First-principles data

ScAl4Sb5 (space group I-4) | DFT (PBEsol) | Θ$_D$ (elastic) 212.8 K
AgLaSb$_2$ (space group P4/nmm) | DFT (PBEsol) | V/N 26 A^3/atom
SnMnCd (space group P4/nmm) | PBEsol+SOC (remark: not the ground state) | D(E) averaged from about 0.4 eV below to about 0.4 eV above E$_F$ 0.709 states/eV per atom | maximum spin magnetic moment on a single atom 3.402 μB | magnitude of the largest atomic orbital magnetic moment 0.013 μB
TiNbSb (space group I4mm) | MACE-MPA-0 (machine-learned potential) | compression modulus 148 GPa